First-principles data

vdW-DF2 predicts that InIr2Zr in P4/mmm, No. 123 has an energy of formation of -0.50 eV/atom. DFT-PBEsol gives HfNbO7Si2 in C2, No. 5 (using the HfVSi2O7 cell parameters) a lowest optical phonon at the zone centre (negative if imaginary) of -72.73 cm⁻¹. r2SCAN+rVV10 gives CuSi in Immm, No. 71 (under an applied pressure of 5 GPa) a volume of 13.2 Å³/atom. DFT-PBEsol gives Hf2Pd2V in I4/mmm, No. 139 a volume of 17.1 Å³/atom.